MACE-MPA-0 (machine-learned potential) gives monoclinic beryllium zinc cadmium selenide Be2ZnCdSe4 (No. 7) a bulk modulus of 62 GPa.
GGA-PBEsol gives LaBiSc2O6 (R3) a bulk modulus of 126 GPa.
PET-OMat-S (machine-learned potential) predicts that triclinic BeCu2GeTeSe3 (No. 1) has a bulk modulus of 60 GPa.
GGA-PBEsol gives orthorhombic cobalt arsenide Co5As (No. 65) a bulk modulus of 218 GPa.
HISS gives NbW2Mo (F-43m) a bulk modulus of 294 GPa.
MACE-MPA-0 (machine-learned potential) gives Mg3Sc2Ru (P4/mmm) a bulk modulus of 51 GPa.
MACE-MPA-0 (machine-learned potential) predicts that Cd3Zn5S6Se2 (P3m1) has a bulk modulus of 56 GPa.
GGA-PBEsol predicts that orthorhombic scandium gallium aluminum arsenide ScGaAl3As5 (No. 44) has a bulk modulus of 68 GPa.
GGA-PBEsol gives orthorhombic SnGeSi2O8 (No. 35) a bulk modulus of 246 GPa.
HSE predicts that monoclinic Li3AgBr3I (No. 8) has a bulk modulus of 20 GPa.
r²SCAN gives Cu3Sc2InO6 (C2/m) a bulk modulus of 145 GPa.
SevenNet-l3i5 (machine-learned potential) gives rhombohedral beryllium mercury cadmium sulfide BeHgCd2S4 (No. 160) a bulk modulus of 56 GPa.
GGA-PBEsol gives tetragonal hafnium molybdenum vanadium carbide HfMo2VC4 (No. 123) a bulk modulus of 317 GPa.
MACE-MPA-0 (machine-learned potential) predicts that tetragonal Cd4SnSiO8 (No. 82) has a bulk modulus of 69 GPa.
PET-OMat-S+D3(BJ) (machine-learned potential) predicts that rhombohedral GeBiTe3 (No. 148) has a bulk modulus of 25 GPa.
PET-OMat-S (machine-learned potential) predicts that rhombohedral barium molybdenum tungsten oxide Ba6MoWO12 (No. 148) has a bulk modulus of 80 GPa.